{"formula": "O on Fe(110) under +6% strain", "xc": "BEEF-vdW (VASP, free layers: 2, k points: 12, layers: 4)", "oxygen adsorption energy (θ = 1/4 ML) [eV]": -3.24, "perpendicular O vibrational frequency at 1/4 ML [1/cm]": 429}
{"formula": "As for Si in plane 4 (site 1, with 1 Ge and 3 Si as neighbours) at a contact of amorphous Ti0.33(Si,Ge)0.67 on Si0.5Ge0.5, sample 4", "xc": "a tunnelling model on r2SCAN (VASP, relaxed)", "common logarithm of the specific contact resistance ρc in Ω·cm²": -9.49}
{"formula": "O on Pd(111) under -4% strain", "xc": "the mean of r2SCAN and BEEF-vdW", "oxygen adsorption energy (θ = 1/4 ML) [eV]": -1.09, "adsorbate-induced work function change at 1/4 ML [eV]": 0.56, "ΔE for exchanging the top two layers in the presence of oxygen [eV per atom]": 0.00}
{"formula": "S-doped Ru (21-30) GB (interstitial site 2)", "xc": "PET-MAD (a learned potential)", "per-defect segregation energy [eV]": -1.44, "specific grain-boundary energy [J m-2]": 0.75, "excess volume per unit area [angstrom]": 0.719}
{"formula": "a Σ11(113) grain boundary in Cu", "xc": "LDA (CP2K, on a learned potential's structure)", "specific resistance γR [fΩ m²]": 0.06237}
{"formula": "sample 18 of the Si₀.₅Ge₀.₅/amorphous Ti₀.₅₀(Si,Ge)0.50 junction with Si replaced by B at site 1 of plane 1 (neighbour shell of 1 Ti, 1 Ge and 3 Si)", "xc": "HSE06 + spin-orbit coupling", "energy of segregation from the bulk [eV]": -0.855, "ΦBn shift [eV]": 0.186}
{"formula": "B hopping along Si¹⁺-O-Si⁴⁺ at a Si(110)/SiO2 interface, model A (across 34: Si-O-Si 164°) at +0.7% strain", "xc": "HSE06 (CP2K, on relaxed structures)", "defect formation energy E_form, taking the atom in crystalline silicon as the reference [eV]": 1.92, "reaction energy of the hop [eV]": 0.201}
{"formula": "Ga for Si in plane 1 (site 2, with 2 Ti, 2 Ge and 2 Si as neighbours) at a contact of amorphous Ti0.33(Si,Ge)0.67 on Si0.5Ge0.5, sample 4", "xc": "PET-MAD (a learned potential, unrelaxed)", "energy of segregation from the bulk [eV]": -0.106}
{"formula": "Al_Ge at the a-Ti₀.₃₃(Si,Ge)0.67/Si₀.₅Ge₀.₅ interface (layer 2, site 4, neighbors: 1 Ti + 3 Ge + 1 Si, sample 4)", "xc": "a tunnelling model on HSE06 + spin-orbit coupling", "common logarithm of the specific contact resistance ρc in Ω·cm²": -9.05}
{"formula": "Σ5(310) CSL boundary of W (cell enlarged 2-fold) hosting H in interstitial cavity 1", "xc": "DFT (r2SCAN)", "per-defect segregation energy [eV]": -1.07, "excess volume per unit area [angstrom]": 0.347, "specific resistance γR [fΩ m²]": 1.093}
{"formula": "Ge hopping along Si³⁺-NH(for O)-Ge(for Si⁴⁺) at a Si(110)/SiO2 interface, model C (across 3: Si-O-Si 130°) at +1.0% strain", "xc": "hybrid DFT (HSE06)", "defect formation energy E_form, taking the atom in crystalline silicon as the reference [eV]": 4.16, "reaction energy of the hop [eV]": -1.25}
{"formula": "Sn-on-Si defect in atomic layer 3 (site 3, next to 4 Si atoms) of the Si/amorphous Co₀.₅₀Si₀.₅₀ junction, sample 2", "xc": "DFT (r2SCAN)", "change in volume relative to the undoped structure [Å³]": 7.16, "energy change remaining after removal of the dopant [eV]": -4e-05, "absolute residual volume change after dopant removal [Å³]": 0.0055}
{"formula": "oxygen on Ru(0001), after 1000 L of O2 at 250 K", "xc": "the mean of r2SCAN and BEEF-vdW", "E_ads of the last O atoms [eV]": -1.43, "mean ΔE_ads per adsorbed O atom [eV]": -2.29}
{"formula": "O–Si(IV)–O diffusion step for carbon at the model D interface between Si(110) and SiO₂ (around site 18, with Si–O–Si angles of 130° and 127°)", "xc": "PET-MAD (a learned potential)", "defect formation energy E_form, taking the atom in crystalline silicon as the reference [eV]": 4.53, "reaction energy of the hop [eV]": -0.309}
{"formula": "Ga for Si in plane 5 (site 1, with 4 Si as neighbours) at a contact of amorphous Ti0.50Si0.50 on Si, sample 1", "xc": "PET-MAD (a learned potential, unrelaxed)", "energy of segregation from the bulk [eV]": -0.0359}
{"formula": "Si hopping along Si¹⁺-O-Si²⁺ at a Si(111)/SiO2 interface, model A (across 10: Si-O-Si 135°)", "xc": "PET-MAD (a learned potential)", "defect formation energy E_form, taking the atom in crystalline silicon as the reference [eV]": 1.59, "migration barrier Em [eV]": 0.955}
{"formula": "O on Ni–Cu–Ni(111) under +4.1% strain", "xc": "the mean of r2SCAN and BEEF-vdW", "oxygen adsorption energy (θ = 1/4 ML) [eV]": -2.78, "differential Ead of O (θ from 1/4 to 1/2 ML) [eV]": -1.90, "differential O adsorption energy from 1/2 to 1 ML [eV]": -0.376, "perpendicular O vibrational frequency at 1/4 ML [1/cm]": 467, "ΔE for exchanging the top two layers in the presence of oxygen [eV per atom]": 0.39}
{"formula": "In-on-Si defect in atomic layer 2 (site 2, next to 4 Si atoms) of the Si/amorphous Ti₀.₃₃Si₀.₆₇ junction, sample 3", "xc": "PET-MAD (a learned potential, unrelaxed)", "energy of segregation from the bulk [eV]": -0.111}
{"formula": "a Σ9(114) grain boundary in Cu with C in hole 1 and C in hole 3 and its roomy atom taken out, in a 2-fold cell", "xc": "PET-MAD (a learned potential)", "per-defect segregation energy [eV]": -0.24, "specific grain-boundary energy [J m-2]": 0.823, "excess volume per unit area [angstrom]": 0.551}
{"formula": "S-doped a-Ti₀.₅₀(Si,Ge)0.50/Si₀.₅Ge₀.₅ contact (wide sample 3, dopant on Si site 3 in plane 5, coordination: 1 Ge + 3 Si)", "xc": "r2SCAN (VASP, unrelaxed)", "energy of segregation from the bulk [eV]": -0.695, "ΦBn shift [eV]": -0.628}
{"formula": "the insertion of AlCl into H3SiH2Si-Cl", "xc": "CCSD(T) at the basis limit", "binding energy (BE) of the intermediate complex [kJ mol⁻¹]": 13.97, "insertion TS energy relative to isolated reactants [kJ mol⁻¹]": 56.04, "overall reaction energy [kJ mol⁻¹]": -146.34}
{"formula": "substitutional Se on Si site 12 (5 Ti and 3 Si neighbors) in the film of the amorphous Ti₀.₅₀Si₀.₅₀/Si contact (sample 24)", "xc": "HSE06 + spin-orbit coupling", "energy of segregation from the bulk [eV]": -1.33, "ΦBn shift [eV]": 0.0182}
{"formula": "Al_Si defect coordinated to 1 Ti and 4 Si at site 1 in plane 2 of Si/a-Ti₀.₅₀Si₀.₅₀ junction sample 11", "xc": "a tunnelling model on r2SCAN (VASP, relaxed)", "common logarithm of the specific contact resistance ρc in Ω·cm²": -8.90}
{"formula": "Σ9(114) grain boundary in Cu with S in hole 2 and its roomy atom taken out and its tight atom taken out", "xc": "PET-MAD (a learned potential)", "per-defect segregation energy [eV]": -0.653, "excess volume per unit area [angstrom]": 0.808}
{"formula": "Mo Σ17(530) GB with a loose-site vacancy and a tight-site S substitution", "xc": "PET-MAD (a learned potential)", "per-defect segregation energy [eV]": -2.33, "excess volume per unit area [angstrom]": 0.541}
{"formula": "Σ9(114) grain boundary in Ir with O at interstitial site 1", "xc": "PET-MAD (a learned potential)", "per-defect segregation energy [eV]": -1.87, "specific grain-boundary energy [J m-2]": 0.536, "excess volume per unit area [angstrom]": 0.471}
{"formula": "O on Al–Ti–Al(111) under +2% strain", "xc": "HSE06 (our DFT code, free layers: 2, k points: 12, layers: 4)", "oxygen adsorption energy (θ = 1/4 ML) [eV]": -4.50, "differential Ead of O (θ from 1/4 to 1/2 ML) [eV]": -4.67, "differential O adsorption energy from 1/2 to 1 ML [eV]": -5.28, "adsorbate-induced work function change at 1/4 ML [eV]": -0.35}
{"formula": "Σ = 5 (310) CSL boundary of Rh in its second atomic arrangement", "xc": "PET-MAD (a learned potential)", "specific grain-boundary energy [J m-2]": 1.49, "excess volume per unit area [angstrom]": 0.264}
{"formula": "oxygen adsorbed on Pt(111)", "xc": "r2SCAN (VASP, free layers: 2, k points: 12, layers: 4, spin orbit: False)", "oxygen adsorption energy (θ = 1/4 ML) [eV]": -1.21, "adsorbate-induced work function change at 1/4 ML [eV]": 0.06}
{"formula": "substitutional B on Si site 7 (6 Ti and 2 Si neighbors) in the film of the amorphous Ti₀.₅₀Si₀.₅₀/Si contact (sample 8)", "xc": "r2SCAN (VASP, relaxed)", "energy of segregation from the bulk [eV]": -0.421, "ΦBn shift [eV]": -0.0719, "change in volume relative to the undoped structure [Å³]": -7.78}
{"formula": "monolayer Pt/Ir(111) surface with oxygen adsorbed from 30 L of O₂ at 400 K", "xc": "kinetic Monte Carlo on BEEF-vdW (VASP)", "coverage of adsorbed oxygen [ML]": 0.00}
{"formula": "Σ = 5 (210) boundary in molybdenum containing oxygen in interstitial void 1", "xc": "PET-MAD (a learned potential)", "per-defect segregation energy [eV]": -2.89, "specific grain-boundary energy [J m-2]": -0.139, "excess volume per unit area [angstrom]": 0.528}